| Compound | Symmetry | Method | Cell volume per atom [A^3/atom] |
|---|---|---|---|
| K$_{3}$YSb$_{2}$Se$_{6}$ | C2/m | r²SCAN+rVV10 | 28.8 |
| Li$_{2}$CaNpCl$_{8}$ | P$\bar{1}$ | r²SCAN+U | 27.6 |
| CaMnF6 | C2/m | r²SCAN+U | 15.2 |
| CaCu2In5 | Immm | DFT-r2SCAN | 22.3 |